Calculated properties

Nb2Co2GaSb [I-42d] by DFT-HSE06 => calculated band gap E_g 1.27 eV
GeSi5 [Imm2], -1.5% uniaxial strain along [010] by DFT-HSE06 => calculated band gap E_g 0.96 eV
Y₂B₂O₄SeS [Cm] by GW (G₀W₀@r2SCAN) => calculated band gap E_g 4.51 eV
SrSb2Sc2O7 [R32] by r2SCAN+D3(BJ) => calculated band gap E_g 3.74 eV
CaKSb [P4/nmm] by DD-RSH-CAM => calculated band gap E_g 2.36 eV
Fe4AsP [Imma] by rev-vdW-DF2 (remark: not the ground state) => calculated band gap E_g 0.00 eV
SnRaNa₂Se₄ [I4̄2m] by mBEEF => calculated band gap E_g 2.54 eV
V₂RbCsN₄ [F4̄3m], +1% [110] uniaxial strain by DD-RSH-CAM => calculated band gap E_g 1.37 eV